Experiment gives MnCoGe (P63/mmc) a saturation moment per atom of 0.92 μB (Ni2In type). When hexagonal MnCoGe (manganese cobalt germanide) (P63/mmc, No. 194) is calculated with SOGGA, the magnetic moment is 0.96 μB/atom.

When cubic CoPb2PO6 (Fm-3m, No. 225) is calculated with LDA, the magnetic moment is 0.40 μB/atom.